Calculated properties

HSEsol+SOC run on Ba2LaAu (P4mm, tetragonal), (1 1 0) surface, 5.5 Å film finished: density of states within about 0.2 eV of the Fermi level = 1.026 states/eV per atom
r2SCAN run on RbNaPb2As2 (P3m1), Bi substituting for Pb (site 2 of 2), 1 in 8 finished: lattice constant a = 4.307 Å, lattice constant c = 12.07 Å, mean distance from the doped site to its 3 nearest neighbours = 2.811 Å, change in volume per atom = 0.922 %
HSE06 run on Rb2NaMnO4 (P2_1/m, monoclinic) finished: shortest distance between two atoms = 1.670 Å
WC run on HgZn4SeTe4 (R3m, rhombohedral), (11-20) surface, 6.4 Å film finished: electron affinity = 3.62 eV
HSE06 run on SrAuAg (Pnma, orthorhombic), Ba at the Sr position, 1 in 8 (remark: doubtful: it includes the strain energy of another functional's geometry) finished: substitution energy = 0.06 eV
r2SCAN run on CdHg4Se2Te3 (I-4m2, tetragonal), (1 0 0) surface, 4.5 Å film finished: mean distance to the nearest neighbour = 2.673 Å, distance between the film's outermost nuclei = 3.148 Å, shortest distance between two atoms = 2.589 Å
SCAN+rVV10 run on SrPbTeO6 (P312), neutral Te interstitial, 27-atom cell, from the pure elements (remark: doubtful: it includes the strain energy of another functional's geometry) finished: formation energy = 1.82 eV
HSE06 run on cubic pyrochlore Ca2Ta2O7, Sr at the Ca position, 1 in 8 finished: theoretical widest gap near the Fermi level = 3.546 eV, theoretical gap between filled and empty levels = 3.546 eV
PBEsol run on Mn3Ni (I4/mmm), (100) surface, 3.5 Å film finished: largest spin moment on one atom = 3.748 μB
r2SCAN+rVV10+SOC run on SrPtAs (I41md) (remark: doubtful: it includes the strain energy of another functional's geometry) finished: formation energy = -1.12 eV per atom
PBEsol run on Mg3Y3Zn2Al, slab model of the (10-10) surface, about 13 Å thick (on the ordered crystal's own axes), with Dy for the outermost Y finished: net magnetic moment = 0.52 μB per atom
r2SCAN run on Hf5MoFe4 (P4/mmm), (110) surface, 4.4 Å film finished: density of states within about 0.2 eV of the Fermi level = 1.032 states/eV per atom
HSE06 run on cubic Laves phase PuRh2, neutral Rh vacancy, 24-atom cell finished: density of states within about 0.4 eV of the Fermi level = 0.474 states/eV per atom, spin polarisation near the Fermi level = 16.96 %, net spin moment of the cell = 39.46 μB, largest spin moment on one atom = 4.864 μB
PBEsol run on Ba2MgAgAl4 (C2/m, monoclinic) finished: volume = 27.4 Å³ per atom
r2SCAN run on SnGe (Cm) finished: mean distance from Ge to its 4 nearest neighbours = 2.593 Å
MVS run on TiCoNiZn (F-43m) finished: density of states within about 0.4 eV of the Fermi level = 0.732 states/eV per atom